DFT results

Crystal & Symmetry & Case & Method & Calculated energy gap [eV] \\
\hline
LaY$_{3}$Ag$_{4}$O$_{4}$ & I4mm, tetragonal & +2% biaxial strain in (100), no Poisson relaxation & optPBE-vdW & 0.00 \\